Computed values

Crystal; Space group; System; Functional; Remark; Result
AuBO2; No. 15; -; r²SCAN+D3(BJ); -; average electron effective mass 0.76 mₑ
Cu2CdSnS3Se; No. 8; neutral Sn-on-S antisite (Sn_S) (site 1 of 2), supercell size: 32 atoms, reference: pure elements; DFT-r2SCAN; -; defect formation enthalpy ΔHf 2.73 eV
VMo2NbS8; No. 8; neutral vanadium-on-Mo antisite (site 1 of 2), 24 atoms/cell; rVV10; -; "mean density of states in a window of roughly ±0.4 eV centred on EF 0.600 states/eV per atom; spin polarisation in the vicinity of the Fermi level -5.17 %; net μ_spin per cell 1.71 Bohr magnetons; maximum spin magnetic moment on a single atom 0.481 Bohr magnetons"
ZrIn2Ga; No. 123; -; HSE12; -; mean density of states in a window of roughly ±0.4 eV centred on EF 0.319 states/eV per atom
Hf3Cu4SiGe; No. 174; -; DFT-r2SCAN; -; "mean density of states in a window of roughly ±0.4 eV centred on EF 0.311 states/eV per atom; mixing enthalpy with respect to P-62m Hf3Cu4Si2 and P-62m Hf3Cu4Ge2 -1.237 meV atom⁻¹"
BaAg2GaGe; P4/nmm; neutral Ba vacancy, 30-atom cell; DFT-r2SCAN; -; mean density of states in a window of roughly ±0.4 eV centred on EF 0.524 states/eV per atom
HfNb2Mo3N6; No. 149; -; optB88-vdW; -; mean density of states in a window of roughly ±0.4 eV centred on EF 0.386 states/eV per atom
IrSn; P-3m1; Ni substituting for Sn, 1 in 18; r²SCAN+rVV10; doubtful; substitution energy E_sub 2.80 eV
CaRuZn; C2/m; Sr substituting for Ca, 1 in 12; DFT-r2SCAN; -; substitution energy E_sub 0.63 eV
Bi8Se3; No. 12; Br substituting for Se (Br_Se) (6-fold site), site fraction 1/9; rVV10; -; computed energy gap between occupied and unoccupied states 0.000 eV
LaNbO4 (lanthanum niobate); No. 13; (010) surface, d_slab = 11.3 Å; DFT-PBEsol; -; surface formation energy 1.13 J/m^2
ordered Hf0.5Zr1.5Au; No. 99; (110) surface, d_slab = 9.2 Å; DFT-r2SCAN; -; mean density of states in a window of roughly ±0.2 eV centred on EF 1.316 states/eV per atom
Nb3Ag; No. 225; -; DFT-PBEsol; -; "mean density of states in a window of roughly ±0.4 eV centred on EF 0.979 states/eV per atom; Hill shear modulus 37.34 GPa; E_VRH 104.7 GPa; mixing enthalpy (reference states: Nb and Ag, both in space group Im-3m) 257.5 meV atom⁻¹; VRH Poisson's ratio 0.402; polycrystalline longitudinal sound velocity 4.960 km s⁻¹"
Hf4In2BN; No. 164; -; r²SCAN+SOC; -; mean density of states in a window of roughly ±0.4 eV centred on EF 0.358 states/eV per atom
BaIrGa2; No. 194; (10-10) surface, d_slab = 3.7 Å; DFT-PBEsol; -; surface formation energy 1.10 J/m^2
Hg4Se3Te; Pmn21; neutral Hg vacancy (site 1 of 3), 32-atom cell; DFT-PBEsol; doubtful: the moment doesn't fit the electron count, so bands are partly filled on this k-mesh; "net μ_spin per cell 1.094 Bohr magnetons; maximum spin magnetic moment on a single atom 0.055 Bohr magnetons"